DFT results

Pt2NiPdSi2 (P-4m2) | WC (remark: doubtful: it includes the strain energy of another functional's geometry) | energy of mixing from PtNiSi and PtPdSi in the P4/nmm structure: 20.39 meV/atom